According to HSE06, SO3 in Ama2 has a calculated VBM–CBM gap of 6.62 eV.

At the HSE06 level, Cu4Mn7O16 in C2/m shows a heat of formation of -1.38 eV atom⁻¹.